Calculated properties

[r²SCAN+rVV10] α-cristobalite SiO2(101) with 4.9 single silanols per nm², loss peak (mostly the O-H stretch of weakly hydrogen-bonded OH bonded to Si) in the infrared difference spectrum (after less before, reacting groups only, field normal to the surface, 20 cm-1 line width) of the step O-HfCl3* + N2H4 → O-HfCl2(NHNH2)* + HCl (earlier: HfCl4 binds at O-H and loses Cl as HCl), 1.6 nm² cell (remark: such values missed their lab check in r2SCAN+rVV10; the product may have lower forms): harmonic frequency = 3777 cm-1